First-principles data

Task: estimate the PET-OMat-S+D3(BJ) (machine-learned potential) result for SrCa3Ge2 (Pmc21).
Answer: volume 28.3 Å³/atom

Q: What does HISS give for the Cd4ZnSSe4 (11-20) surface (R3m) (film thickness 8.4 Å)?
A: The ionization energy is 6.66 eV.

Task: estimate the optB88-vdW result for a Se-on-P substitution (Se(P)) (9-fold site) in CaRu6P4 (P-6m2) (site fraction 1/12).
Answer: density of states within about 0.4 eV of the Fermi level 0.559 states/eV per atom

Q: What does r2SCAN give for a neutral Ca vacancy (next to 12 Ca) in Ca4La (R-3m) (35-atom cell)?
A: The density of states within about 0.4 eV of the Fermi level is 1.296 states/eV per atom.

Q: What does r2SCAN give for Fe10CoNi (P-1)?
A: The density of states within about 0.4 eV of the Fermi level is 0.475 states/eV per atom, the spin polarisation near the Fermi level is -46.11 %, the shear modulus (Hill average) is 95.90 GPa, the Young's modulus (Hill average) is 246.6 GPa, the largest spin moment on one atom is 2.866 μB and the energy of mixing from Fe5Co and Fe5Ni in the C2/m structure is -7.561 meV/atom.

Q: What does r2SCAN give for Fe substituting for Rh (13-fold site) in MoRh3Al2 (P4/mmm) (1 in 12)?
A: The density of states within about 0.4 eV of the Fermi level is 0.340 states/eV per atom.

Task: estimate the PBEsol result for the MgTe (1 0 0) surface (P42/mnm) (film thickness 3.9 Å).
Answer: electron affinity 3.04 eV

Task: estimate the CHGNet 0.3.0 (machine-learned potential) result for the MgSnCoF6 (11-20) surface (P312) (film thickness 5.3 Å).
Answer: surface energy 0.25 J/m2

Q: What does LDA+SOC give for the (010) surface of Hf4Zr2CN5 (C2/m) (14.5 Å film)?
A: The density of states within about 0.2 eV of the Fermi level is 0.352 states/eV per atom.

Q: What does rVV10 give for a sheet of TiPtSe4 (C2/m) (2 layers)?
A: The ionization energy is 5.49 eV.

Q: What does PBEsol give for the Cd6SSe4Te (1 0 0) surface (C2) (film thickness 19.4 Å)?
A: The computed band gap is 0.97 eV.

Q: What does SevenNet-0+D3(BJ) (machine-learned potential) give for a neutral Cu antisite on the P site (Cu(P)) in K2CuP (Cmcm) (32-atom supercell, elemental reference states)?
A: The defect formation energy is 2.93 eV.

Q: What does r2SCAN give for the (001) surface of MgH2OCl2 (Pnma) (5.6 Å film)?
A: The ionization energy is 6.15 eV.

Q: What does HSE06 give for the RhPt (10-11) surface (R-3m) (film thickness 4.7 Å)?
A: The work function is 5.46 eV.

Task: estimate the r²SCAN+SOC result for a neutral native Ge interstitial (Ge(i)) in La4Ge3 (I-43d) (supercell size: 28 atoms, chemical potential limit: La-rich) (remark: doubtful: it includes the strain energy of another functional's geometry).
Answer: defect formation energy 3.20 eV

Q: What does PBEsol+DMFT give for a neutral P interstitial in MnPt5P (P4/mmm) (28-atom cell)?
A: The largest lasting moment of a d shell in the paramagnet is 4.063 μB and the largest instantaneous moment of a d shell is 4.145 μB.

Task: estimate the HSE06 result for the (110) surface of TiNb3 (Fm-3m) (13.8 Å film) (remark: doubtful: it includes the strain energy of another functional's geometry).
Answer: surface energy 2.10 J/m2

Q: What does PBEsol give for BaMgBi2 (P4/nmm) (remark: without LO-TO splitting)?
A: The top optical phonon is 251 cm-1.

Task: estimate the rev-vdW-DF2 result for the Co3Ni (1 1 1) surface (Pm-3m) (film thickness 10.0 Å).
Answer: computed band gap 0.00 eV

Task: estimate the SG4 result for a neutral Mo vacancy (site 3 of 8) in Mo8P5 (Pm) (26-atom cell).
Answer: density of states within about 0.4 eV of the Fermi level 0.623 states/eV per atom

Task: estimate the PBEsol result for a neutral Nb antisite on the Ta site (Nb(Ta)) (next to 6 Mo, 2 Nb and 6 Ta) in Ta4NbMo3 (Pmmm) (calculated in a cell of 32 atoms).
Answer: density of states within about 0.4 eV of the Fermi level 0.916 states/eV per atom

Q: What does r2SCAN give for Nb substituting for Ta in Ca2Ta2O7 (C2/m) (1 in 6)?
A: The substitution energy is 0.54 eV.

Q: What does LDA give for the Cs2PbCl2Br2 (1 0 0) surface (I4/mmm) (film thickness 11.2 Å)?
A: The computed smallest direct gap is 2.902 eV.

Q: What does HSE06 give for the PtCu2 (10-10) surface (P-3m1) (film thickness 9.2 Å)?
A: The work function is 4.87 eV.

Task: estimate the WC result for MgTi2Sn (P4/mmm).
Answer: density of states within about 0.4 eV of the Fermi level 1.046 states/eV per atom

Task: estimate the PBEsol result for TiMnIrSn (F-43m).
Answer: bulk modulus 221 GPa

Task: estimate the HSE06 result for a neutral Al vacancy in Ni3CuAl4 (Im-3m) (32-atom cell, from the pure elements) (remark: doubtful: it includes the strain energy of another functional's geometry).
Answer: defect formation energy 2.38 eV

Task: estimate the r2SCAN result for a Ta-on-Al substitution (Ta(Al)) in MnAl (Pm-3m) (site fraction 1/16).
Answer: lattice constant a 3.042 Å, mean distance from the doped site to its 8 nearest neighbours 2.667 Å and change in volume per atom 1.041 %

Q: What does MS0 give for BaSrIrO4 (Cmcm) (remark: doubtful: it includes the strain energy of another functional's geometry)?
A: The energy of formation is -2.02 eV/atom.

Q: What does PBEsol give for the (100) surface of LaCu2GaSn (P4/nmm) (8.7 Å film) (remark: doubtful: the cells may differ in a second way, such as a distortion that only some of them made, so their differences needn't come from the stated change)?
A: The surface energy is 1.29 J/m2.

Task: estimate the r2SCAN result for the (10-10) surface of Sc4PtCu2Ga (R-3m) (5.3 Å film).
Answer: computed band gap 0.00 eV

Task: estimate the PBEsol result for TiWNi2Si2 (P21/m).
Answer: density of states within about 0.4 eV of the Fermi level 0.621 states/eV per atom